First-principles data

* monoclinic ZrPt₃Se₈ (space group P2/m), -0.8% isotropic strain within the (001) plane: vdW-DF (remark: doubtful: it relaxed to a cell whose proportions differ from the given one's by over 8%) E_strain 1.250 meV per atom, direction-averaged in-plane stress σ_ip (positive for tension) -0.907 GPa
* orthorhombic ordered Ge₀.₅Si₀.₅O₂ (space group Pmn2₁), shear strain of +1.5% between the [001] and [100] directions: rigid-ion Morse (force field) E_strain 0.850 meV per atom, τ 2.051 GPa
* orthorhombic HfSi₂O₆ (space group C222), -1.6% isotropic strain within the (100) plane: PBEsol E_strain 4.397 meV per atom, direction-averaged in-plane stress σ_ip (positive for tension) -2.327 GPa
* trigonal MgGeN₂ (space group P3m1), uniaxially strained by +0.8% along [0001]: PBE+D3 E_strain 0.583 meV per atom, uniaxial stress (+ tensile, − compressive) 2.067 GPa
* Hf3P2S3 (space group P-62m), -0.5% biaxial strain in the (0001) plane: MACE-MPA-0 (machine-learned potential) E_strain 0.858 meV per atom, direction-averaged in-plane stress σ_ip (positive for tension) -1.459 GPa
* CdZn2In2O6 (space group R3m), -0.8% biaxial strain in the (11-20) plane: PBEsol E_strain 0.997 meV per atom, direction-averaged in-plane stress σ_ip (positive for tension) -1.320 GPa
* litharge (PbO), -0.5% isotropic strain within the (001) plane: PET-OMat-S+D3(BJ) (machine-learned potential) E_strain 0.356 meV per atom, direction-averaged in-plane stress σ_ip (positive for tension) -0.578 GPa
* HfTa2WC4 (space group R3m), -3% biaxial strain in the (0001) plane: MACE-MPA-0 (machine-learned potential) E_strain 40.84 meV per atom, direction-averaged in-plane stress σ_ip (positive for tension) -20.07 GPa
* Ruddlesden-Popper Sr₂TiO₄, -1.5% isotropic strain within the (100) plane: PET-MAD-S 1.6+D3(BJ) (machine-learned potential) E_strain 6.017 meV per atom, direction-averaged in-plane stress σ_ip (positive for tension) -4.890 GPa
* trigonal GeBi₂Sb₂Te₇ (space group P-3m1), uniaxially strained by -1.5% along [11-20]: rev-vdW-DF2 E_strain 1.321 meV per atom, uniaxial stress (+ tensile, − compressive) -0.828 GPa
* tetragonal rutile SnO₂, +2% isotropic strain within the (001) plane: MACE-MPA-0 (machine-learned potential) E_strain 7.910 meV per atom, direction-averaged in-plane stress σ_ip (positive for tension) 4.914 GPa
* trigonal AuCuSn₂ (space group P-3m1), +3% strain along the [0001] axis, no transverse cell relaxation: PBEsol (remark: doubtful) E_strain 8.842 meV per atom
* orthorhombic TiNbSi₄ (space group Amm2), -4.5% isotropic strain within the (001) plane: MACE-MPA-0 (machine-learned potential) E_strain 72.14 meV per atom, direction-averaged in-plane stress σ_ip (positive for tension) -18.38 GPa
* In4PAs3 (space group Pmm2), +1.2% biaxial strain in the (001) plane: PBE E_strain 1.557 meV per atom, direction-averaged in-plane stress σ_ip (positive for tension) 0.758 GPa
* tetragonal ordered In₀.₂₅Sc₀.₅Al₀.₂₅N (space group P-4m2), +0.75% isotropic strain within the (001) plane: r²SCAN E_strain 0.538 meV per atom, direction-averaged in-plane stress σ_ip (positive for tension) 0.862 GPa
* rhombohedral ordered In₀.₇₅Ga₀.₂₅Sb₀.₂₅P₀.₇₅ (space group R3m), -1% isotropic strain within the (0001) plane: r²SCAN E_strain 2.210 meV per atom, direction-averaged in-plane stress σ_ip (positive for tension) -1.355 GPa
* orthorhombic ordered Ge₀.₃Si₀.₇ (space group Imm2), -1.6% isotropic strain within the (001) plane: GFN1-xTB (tight binding) E_strain 4.630 meV per atom, direction-averaged in-plane stress σ_ip (positive for tension) -2.083 GPa
* anatase TiO₂, +1% isotropic strain within the (001) plane: PBEsol+D3(BJ) E_strain 2.082 meV per atom, direction-averaged in-plane stress σ_ip (positive for tension) 3.048 GPa
* trigonal ordered Mg₀.₅Zn₀.₅S₀.₇₅Se₀.₂₅ (space group P3m1), +2.4% (10-10) biaxial strain, out-of-plane dimension fixed: MACE-MPA-0 (machine-learned potential) E_strain 10.22 meV per atom, direction-averaged in-plane stress σ_ip (positive for tension) 2.847 GPa
* ZrTiS2Se2, sheet, +2% uniaxial strain in its plane, at right angles to a shortest lattice vector, other dimensions held: GFN1-xTB (tight binding) E_strain 2.154 meV per atom, uniaxial membrane stress (negative in compression) 0.885 N/m
* orthorhombic ordered Zr₀.₂₅Ti₀.₇₅Si₂ (space group Amm2), +1.5% strain along the [100] axis, no transverse cell relaxation: r²SCAN E_strain 3.229 meV per atom, uniaxial stress (+ tensile, − compressive) 4.528 GPa
* cubic Rb₄GeS₄ (space group P-43m), -1.5% isotropic strain within the (001) plane: PBEsol E_strain 1.786 meV per atom, direction-averaged in-plane stress σ_ip (positive for tension) -0.583 GPa
* Zn5S3Te2 (space group C2), +1% uniaxial strain along [010]: PET-OMat-S (machine-learned potential) E_strain 0.368 meV per atom, uniaxial stress (+ tensile, − compressive) 0.495 GPa
* monoclinic ordered Zr₀.₅Ti₀.₅Si (space group P2₁/m), -0.8% isotropic strain within the (001) plane: MACE-MPA-0 (machine-learned potential) E_strain 1.751 meV per atom, direction-averaged in-plane stress σ_ip (positive for tension) -2.152 GPa
* beta-Si₃N₄, -0.75% isotropic strain within the (0001) plane: GFN1-xTB (tight binding) E_strain 1.635 meV per atom, direction-averaged in-plane stress σ_ip (positive for tension) -3.111 GPa
* SnGe4STe4 (space group R3m), -0.75% biaxial strain in the (11-20) plane: rev-vdW-DF2 E_strain 0.884 meV per atom, direction-averaged in-plane stress σ_ip (positive for tension) -0.636 GPa
* rutile HfO2 (space group P42/mnm), -0.8% biaxial strain in the (001) plane: CHGNet 0.3.0 (machine-learned potential) E_strain 1.612 meV per atom, direction-averaged in-plane stress σ_ip (positive for tension) -2.531 GPa
* tetragonal Li₂NbSe₂ (space group P-4m2), +0.8% isotropic strain within the (001) plane: MACE-MPA-0 (machine-learned potential) (remark: doubtful: it relaxed to a cell whose proportions differ from the given one's by over 8%) E_strain 0.349 meV per atom, direction-averaged in-plane stress σ_ip (positive for tension) 0.335 GPa
* cubic WO₃, +1% (001) biaxial strain, out-of-plane dimension fixed: PBE E_strain 4.835 meV per atom, direction-averaged in-plane stress σ_ip (positive for tension) 6.191 GPa
* tetragonal ordered Hf₀.₅Zr₀.₅GeO₄ (space group I-4), +1% isotropic strain within the (100) plane: PBE E_strain 2.065 meV per atom, direction-averaged in-plane stress σ_ip (positive for tension) 3.376 GPa
* alpha-quartz SiO₂ (space group P3₂21), +1.5% isotropic strain within the (11-20) plane: PET-MAD-S 1.6 (machine-learned potential) E_strain 1.897 meV per atom, direction-averaged in-plane stress σ_ip (positive for tension) 1.598 GPa
* monoclinic ordered W₀.₅Mo₀.₅O₃ (space group P2₁), uniaxially strained by +2% along [100]: SevenNet-l3i5 (machine-learned potential) E_strain 1.719 meV per atom, uniaxial stress (+ tensile, − compressive) 1.823 GPa